DFT results

1. S7SeW4 (space group R3m, No. 160), two-dimensional structure, 1 layer thick: PBE+D3(BJ) mean nearest-neighbour distance 2.420 angstrom, thickness between the outermost atoms 3.318 angstrom, lattice parameter along the a axis 6.347 angstrom
2. (001) baddeleyite-type NNbO surface, 7.6 Å thick film: GGA-PBEsol mean nearest-neighbour distance 1.927 angstrom, height difference between the highest and lowest nuclei in the film 7.243 angstrom, separation of the closest pair of atoms 1.885 angstrom
3. (11-20) AgInNi surface (space group P3m1, No. 156), 4.4 Å thick film: r²SCAN mean nearest-neighbour distance 2.609 angstrom, height difference between the highest and lowest nuclei in the film 2.693 angstrom, separation of the closest pair of atoms 2.521 angstrom
4. (100) Au3In surface (space group Pmmn, No. 59), 9.4 Å thick film: GGA-PBEsol mean nearest-neighbour distance 2.902 angstrom, height difference between the highest and lowest nuclei in the film 7.509 angstrom, separation of the closest pair of atoms 2.888 angstrom
5. (010) Ga2InPSb2 surface (space group Imm2, No. 44), 6.4 Å thick film: GGA-PBEsol mean nearest-neighbour distance 2.565 angstrom, height difference between the highest and lowest nuclei in the film 4.976 angstrom, separation of the closest pair of atoms 2.437 angstrom
6. (010) CoFe2Ni surface (space group Cm, No. 8), 3.8 Å thick film: GGA-PBE mean nearest-neighbour distance 2.353 angstrom, height difference between the highest and lowest nuclei in the film 2.344 angstrom, separation of the closest pair of atoms 2.240 angstrom
7. (001) MgNb2O5 surface (space group Cmcm, No. 63), 9.8 Å thick film: GGA-PBEsol mean nearest-neighbour distance 1.923 angstrom, height difference between the highest and lowest nuclei in the film 8.198 angstrom, separation of the closest pair of atoms 1.793 angstrom
8. (100) HfO4W surface (space group Cmmm, No. 65), 10.2 Å thick film: GGA-PBE mean nearest-neighbour distance 1.978 angstrom, height difference between the highest and lowest nuclei in the film 9.556 angstrom, separation of the closest pair of atoms 1.889 angstrom